Calculated properties

Crystal	Space group	System	Theory	Remark	Result	measured
TaVSe5	I4mm	at 4.5 GPa	DFT-LDA	-	density of states N(E) averaged over approximately E$_F$ ± 0.2 eV 0.631 states/eV per atom; maximum site-projected spin moment 0.000 μ_B	-
NiZnSn$_2$	P-3m1, no. 164	-3% biaxial strain parallel to (0001)	DFT-LDA	-	atomic volume 17.5 Å³/atom	-
BaCaNb$_2$O$_6$	P4/mmm, no. 123	-	GGA-PBE	doubtful	density of states N(E) averaged over approximately E$_F$ ± 0.2 eV 0.259 states/eV per atom	-
ScBN2	P3m1	-	MACE-MPA-0 (machine-learned potential)	doubtful: the cell is unstable against strain in DFT	C$_{11}$ 167.4 GPa; C$_{12}$ 218.2 GPa; C$_{13}$ 139.1 GPa; C$_{33}$ 341.1 GPa; C$_{44}$ -33.09 GPa	-
multilayer Ti$_3$C$_2$ MXene	-	-	r²SCAN	doubtful	density of states N(E) averaged over approximately E$_F$ ± 0.2 eV 0.268 states/eV per atom	-
ZrGe$_2$N$_4$	R3m, no. 160	under uniaxial strain of +1.5% in the [0001] direction	GGA-PBEsol	-	effective mass of electrons 0.14 m₀	-
Sc3Al2GaN6	Pmm2	on the lattice of Sc3Al2InN6	GGA-PBEsol	-	computed min. direct gap 0.871 eV	-
beta-Si3N4	P63/m	-	PBE0@PBE	-	computed electronic band gap 6.49 eV	Si3N4 (amorphous): band gap 5.0 eV (stoichiometric)
SrAl2PbO6	P4/mmm	at 1.5 GPa	r²SCAN	-	change in cell volume -0.897 %	-
Ba$_2$SbI	P3m1, no. 156	-	GGA-PBEsol	-	heat of formation -1.39 eV per atom	-
Re$_{24}$Ni$_4$Al	I-43m, no. 217	-	GGA-PBE	-	net magnetization 0.00 μB per atom	-
Mg3Hg2ZnS6	P3m1	-	GGA-PBE	-	heat of formation -0.87 eV per atom	-
Pb3Ge7	Cm	-	PET-MAD-S 1.6 (machine-learned potential)	-	bulk modulus 48 GPa	-
W6C5	C2/m	+1% uniaxial strain along [100]	SevenNet-0 (machine-learned potential)	-	elastic strain energy 0.265 meV/atom; axial stress under uniaxial loading (tensile positive) 0.751 GPa	-
GeSi$_2$O$_6$	C222, no. 21	-	HSE	-	computed electronic band gap 6.55 eV	-
Cu$_2$AuIn$_2$	P3m1, no. 156	-1% biaxial strain parallel to (10-10)	GGA-PBEsol	-	atomic volume 17.4 Å³/atom	-